Computed values

Crystal	Symmetry	Theory	Result
Mg2PtCu3	R-3m	r²SCAN	quadrupole coupling size (Cu) 43.6 MHz; highest NQR line (Cu) 22.0 MHz
Ca2TiVO6	C2/m	r2SCAN+U	quadrupole coupling size (Ti) 17.2 MHz; highest NQR line (Ti) 3.65 MHz; field gradient Vzz (V) 5.58 ×10²¹ V/m²; field gradient's asymmetry (V) 0.08; quadrupole coupling size (V) 7.01 MHz; highest NQR line (V) 1.50 MHz
Sr7CaCo2Fe6O24	Amm2	r2SCAN+U	quadrupole coupling size (Co) 195 MHz; highest NQR line (Co) 41.7 MHz
LaMnGe3	Cmmm	r²SCAN	quadrupole coupling size (Mn) 23.5 MHz; highest NQR line (Mn) 7.06 MHz
ScRu6Ge6	P6/mmm	r²SCAN	quadrupole coupling size (Ru) 51.1 MHz; highest NQR line (Ru) 13.7 MHz
CuGd$_2$RbSeS$_3$	Cmcm	r²SCAN	quadrupole coupling size (Gd) 96.8 MHz; highest NQR line (Gd) 48.8 MHz; field gradient Vzz (Cu) -1.96 ×10²¹ V/m²; field gradient's asymmetry (Cu) 0.54; quadrupole coupling size (Cu) 10.4 MHz; highest NQR line (Cu) 5.45 MHz
Nb3Al3N	Fd-3m	r²SCAN	quadrupole coupling size (N) 0.052 MHz; highest NQR line (N) 0.039 MHz
WTl$_2$I$_2$Cl$_4$	C2/m	r2SCAN+U+rVV10	quadrupole coupling size (I) 533 MHz; highest NQR line (I) 160 MHz; field gradient Vzz (Cl) 10.8 ×10²¹ V/m²; field gradient's asymmetry (Cl) 0.44; quadrupole coupling size (Cl) 21.3 MHz; highest NQR line (Cl) 11.0 MHz
AgSrBaGe$_3$	Fmmm	r²SCAN	quadrupole coupling size (Sr) 4.80 MHz; highest NQR line (Sr) 0.791 MHz; field gradient Vzz (Ag) 12.8 ×10²¹ V/m²; field gradient's asymmetry (Ag) 0.01
RhZnMgO$_4$	Imma	r²SCAN	quadrupole coupling size (Zn) 8.65 MHz; highest NQR line (Zn) 2.40 MHz; field gradient Vzz (Rh) -16.3 ×10²¹ V/m²; field gradient's asymmetry (Rh) 0.89
BiCs$_4$H	C2/c	r2SCAN+rVV10	quadrupole coupling size (H) 0.0029 MHz; highest NQR line (H) 0.0024 MHz
CrCu$_3$Cs$_2$F$_{12}$	R$\bar{3}$m	r2SCAN+U	quadrupole coupling size (Cu) 116 MHz; highest NQR line (Cu) 58.1 MHz; field gradient Vzz (Cr) 10.6 ×10²¹ V/m²; field gradient's asymmetry (Cr) 0.33; quadrupole coupling size (Cr) 38.3 MHz; highest NQR line (Cr) 19.5 MHz
VMgSi$_2$O$_6$	C2/c	r2SCAN+U	quadrupole coupling size (V) 5.24 MHz; highest NQR line (V) 1.12 MHz; field gradient Vzz (Si) -4.12 ×10²¹ V/m²; field gradient's asymmetry (Si) 0.39
Sn$_4$PdRuCa$_2$	Amm2	r²SCAN	quadrupole coupling size (Pd) 53.8 MHz; highest NQR line (Pd) 14.9 MHz
RhNbTa$_2$	P4$_2$/mmc	r²SCAN	quadrupole coupling size (Nb) 85.6 MHz; highest NQR line (Nb) 14.3 MHz; field gradient Vzz (Rh) 1.70 ×10²¹ V/m²; field gradient's asymmetry (Rh) 0.40
VAg$_5$S$_4$Br$_2$	Amm2	r²SCAN	quadrupole coupling size (Br) 101 MHz; highest NQR line (Br) 53.4 MHz
NiRh$_2$Ge	Fmmm	r²SCAN	quadrupole coupling size (Ge) 5.79 MHz; highest NQR line (Ge) 0.952 MHz
SrCaSi	P4/nmm	r²SCAN	quadrupole coupling size (Ca) 0.332 MHz; highest NQR line (Ca) 0.071 MHz; field gradient Vzz (Si) 0.48 ×10²¹ V/m²; field gradient's asymmetry (Si) 0.00
CuLi$_2$Br$_4$	C2/m	r2SCAN+U	quadrupole coupling size (Cu) 64.6 MHz; highest NQR line (Cu) 32.3 MHz
ordered Sr$_{0.5}$Ca$_{0.5}$Ge$_2$	Immm	r²SCAN	quadrupole coupling size (Ca) 1.41 MHz; highest NQR line (Ca) 0.276 MHz; field gradient Vzz (Ge) 8.00 ×10²¹ V/m²; field gradient's asymmetry (Ge) 0.46; quadrupole coupling size (Ge) 37.9 MHz; highest NQR line (Ge) 6.21 MHz
ScCoAg$_2$F$_7$	Imma	r2SCAN+U	quadrupole coupling size (Sc) 15.4 MHz; highest NQR line (Sc) 3.25 MHz
RuFeYP$_2$	I$\bar{4}$m2	r²SCAN	quadrupole coupling size (Ru) 13.0 MHz; highest NQR line (Ru) 3.90 MHz; field gradient Vzz (P) 4.71 ×10²¹ V/m²; field gradient's asymmetry (P) 0.12
ordered ZrPtCuIn$_{0.5}$Al$_{0.5}$	P$\bar{4}$m2	r²SCAN	quadrupole coupling size (In) 9.95 MHz; highest NQR line (In) 1.66 MHz; field gradient Vzz (Al) 0.10 ×10²¹ V/m²; field gradient's asymmetry (Al) 0.00; quadrupole coupling size (Al) 0.344 MHz; highest NQR line (Al) 0.103 MHz
BiPtBaSb	Cmcm	r2SCAN+rVV10	quadrupole coupling size (Bi) 354 MHz; highest NQR line (Bi) 59.0 MHz; field gradient Vzz (Sb) 33.5 ×10²¹ V/m²; field gradient's asymmetry (Sb) 0.68; quadrupole coupling size (Sb) 440 MHz; highest NQR line (Sb) 123 MHz
HfZnIn2	P4/mmm	r²SCAN	quadrupole coupling size (Zn) 14.2 MHz; highest NQR line (Zn) 4.27 MHz; field gradient Vzz (In) 14.6 ×10²¹ V/m²; field gradient's asymmetry (In) 0.19; quadrupole coupling size (In) 273 MHz; highest NQR line (In) 45.4 MHz
AgGdTlTe$_3$	Cmcm	r2SCAN+rVV10	quadrupole coupling size (Gd) 172 MHz; highest NQR line (Gd) 90.6 MHz
ZnZrSc	Cmcm	r²SCAN	quadrupole coupling size (Zr) 12.4 MHz; highest NQR line (Zr) 3.71 MHz; field gradient Vzz (Zn) 7.49 ×10²¹ V/m²; field gradient's asymmetry (Zn) 0.02; quadrupole coupling size (Zn) 22.1 MHz; highest NQR line (Zn) 6.63 MHz
RbK2BiCl6	R3	r2SCAN+rVV10	quadrupole coupling size (Bi) 10.4 MHz; highest NQR line (Bi) 1.73 MHz
Ba2CaOsN4	Pmmn	r²SCAN	quadrupole coupling size (Ca) 1.65 MHz; highest NQR line (Ca) 0.329 MHz
NiNa$_2$RbO$_2$	I4/mmm	r²SCAN	quadrupole coupling size (Na) 6.14 MHz; highest NQR line (Na) 3.09 MHz; field gradient Vzz (Ni) 17.8 ×10²¹ V/m²; field gradient's asymmetry (Ni) 0.89; quadrupole coupling size (Ni) 69.6 MHz; highest NQR line (Ni) 39.2 MHz
K2NiTiSe4	C2/c	r2SCAN+rVV10	quadrupole coupling size (Ti) 10.9 MHz; highest NQR line (Ti) 2.21 MHz
Ni$_8$MgLaB$_2$	P6/mmm	r²SCAN	quadrupole coupling size (Mg) 2.34 MHz; highest NQR line (Mg) 0.701 MHz; field gradient Vzz (B) -0.71 ×10²¹ V/m²; field gradient's asymmetry (B) 0.00; quadrupole coupling size (B) 0.698 MHz; highest NQR line (B) 0.349 MHz